{"formula": "orthorhombic InCl", "sg": "Cmcm, #63", "case": "(001) face, d_slab = 15.8 Å", "xc": "DFT (PBE)", "VBM depth below vacuum [eV]": 5.12}